Calculations on anatase-phase TiO2 in which 1 In and 1 Ta replace Ti atoms in a cell of 8 formula units (lowest-energy arrangement identified, zero stress, space group P-42m) with r2SCAN+rVV10 (remark: not checked against measurements; its symmetry isn't settled) yield an effective coordination number of In of 5.8, a largest displacement of In from its ideal site of 0.00 Å, a mean bond length of Ta of 1.960 Å, a shortest bond of Ta of 1.922 Å, an effective coordination number of Ta of 5.7 and a largest displacement of Ta from its ideal site of 0.00 Å.

With r2SCAN+rVV10 with HSE06 band edges, we obtain for In_As in monoclinic As2Se3 (space group C2/m) (Wyckoff letter i, multiplicity 4, first shell of 6 Se, mean neighbour distance 2.68 Å, atoms exchanged with the pure elements) (remark: not checked against measurements) a formation energy with Fermi level in mid gap of -1.34 eV and a most stable charge with Fermi level in mid gap of 0.00 e.